First-principles data

crystal  system  functional  result
gaseous GeCl3(OCH2CF3)  -  PBE0-D3(BJ)  smallest Ge-Cl interatomic distance, central atom to ligand 2.109 Å; maximum centre–ligand Ge–Cl bond distance 2.120 Å; Ge-O bond length (central atom to ligand) 1.751 Å; intrinsic atomic orbital (IAO) charge of the central Ge atom 1.19 e; atoms-in-molecules (AIM) charge of the central Ge atom 2.13 e
gaseous GeCl4(PMe3)⁻  doublet, anion of: tetrachloro(trimethylphosphine)germanium  ωB97X-D3(BJ)  center-to-ligand d_min(Ge–Cl) 2.243 Å; longest Ge–Cl distance from the central atom to a ligand 2.420 Å; distance between Ge and P 2.591 Å; smallest angle between two Ge–Cl bonds at the same Ge atom 96 deg; maximum Cl–Ge–Cl valence angle 153 deg; Cl-Ge-P bond angle (min.) 82 deg
gaseous GeCl4(NHMe2)⁺  doublet, in loosely held pieces, cation of: tetrachloro(dimethylamine)germanium  ωB97X-D3(BJ)  shortest Ge–Cl distance 2.086 Å; distance between Ge and N 4.123 Å
gaseous GeCl3(iPr-amd)  iPr-amd: N,N'-diisopropylacetamidinato  PBE0-D3(BJ)  smallest Ge-Cl interatomic distance, central atom to ligand 2.156 Å; maximum centre–ligand Ge–Cl bond distance 2.207 Å; smallest Ge-N interatomic distance, central atom to ligand 1.910 Å; maximum centre–ligand Ge–N bond distance 2.084 Å; intrinsic atomic orbital (IAO) charge of the central Ge atom 1.10 e; atoms-in-molecules (AIM) charge of the central Ge atom 2.08 e
gaseous GeCl4⁺  doublet, cation of: germanium tetrachloride  ωB97X-D3(BJ)  center-to-ligand d_min(Ge–Cl) 2.053 Å; longest Ge–Cl distance from the central atom to a ligand 2.183 Å; smallest angle between two Ge–Cl bonds at the same Ge atom 75 deg; maximum Cl–Ge–Cl valence angle 120 deg